Computed values

K2PdF4 (potassium tetrafluoropalladate(II)) [I4/mmm, no. 139] (-2% biaxial strain in the (001) plane) was studied in PBE, where its theoretical E_g equals 0.00 eV.